Computed values

At the PET-MAD-S 1.6 (machine-learned potential) level, Sn4Te4SeS (P2/m) (remark: doubtful: it includes the strain energy of another functional's geometry) shows a mixing enthalpy with respect to R-3m Sn2Te2Se and R-3m Sn2Te2S of 1.852 meV/atom.